{"compound": "amorphous Ga-Zn oxide (Ga:Zn = 5:1)", "system": "Ga atom (bonded to 4 O; 1.99 Å from the defect) at an O vacancy (charge 0; the missing O was bonded to 3 Ga; nearest metals Ga at 1.5 Å, Ga at 1.5 Å, Ga at 2.0 Å, Ga at 3.2 Å and Zn at 3.3 Å)", "method": "HSE06 on r2SCAN geometries", "remark": "such values missed their lab check; a learned potential made the glass", "nuclear quadrupole coupling constant C_Q of ⁷¹Ga [MHz]": 26.8}
{"compound": "amorphous In-Ga oxide (In:Ga = 1:2)", "system": "Ga atom (bonded to 4 O; 3.45 Å from the defect) at an O vacancy holding one H (charge +1; as H on metal; the missing O was bonded to 1 In and 2 Ga; nearest metals Ga at 1.9 Å, In at 2.2 Å, Ga at 2.3 Å, Ga at 3.1 Å and Ga at 3.7 Å)", "method": "r2SCAN meta-GGA", "remark": "such values missed their lab check; a learned potential made the glass", "nuclear quadrupole coupling constant C_Q of ⁷¹Ga [MHz]": -10.0, "quadrupolar asymmetry parameter ηQ": 0.63}
{"compound": "amorphous In-Ga-Zn-O (In:Ga:Zn = 2:3:1)", "system": "Ga atom (bonded to 5 O; 3.65 Å from the defect) at interstitial H (charge +1; as a hydroxyl; nearest metals Ga at 2.5 Å, Zn at 2.6 Å, Zn at 2.8 Å, In at 2.9 Å and In at 2.9 Å)", "method": "HSE06 on r2SCAN geometries", "remark": "such values missed their lab check; a learned potential made the glass", "nuclear quadrupole coupling constant C_Q of ⁷¹Ga [MHz]": -11.2}
{"compound": "a-In-Ga-O (cation ratio In:Ga = 1:5)", "system": "Ga atom (bonded to 5 O at 1.92 to 1.96 Å), quenched, defect-free, sample ID 7", "method": "LAK on r2SCAN geometries", "remark": "such values missed their lab check; a learned potential made the glass", "nuclear quadrupole coupling constant C_Q of ⁷¹Ga [MHz]": 18.8}
{"compound": "a-Ga-Zn-O (cation ratio Ga:Zn = 2:1)", "system": "Ga atom (bonded to 4 O and 1 H; to 4 O without the defect; 1.69 Å from the defect) at interstitial H (charge -1; as H on metal; nearest metals Zn at 1.7 Å, Ga at 1.7 Å, Ga at 2.8 Å, Ga at 3.0 Å and Ga at 3.4 Å)", "method": "LAK on r2SCAN geometries", "remark": "such values missed their lab check; a learned potential made the glass; usually not the lowest form at this charge", "nuclear quadrupole coupling constant C_Q of ⁷¹Ga [MHz]": 14.5}